DFT results

crystal  space group  functional  V/N [Å³ per atom]
ordered Sn0.5Ge0.5S2  I4_1/a, No. 88  PET-OMat-S+D3(BJ) (machine-learned potential)  23.6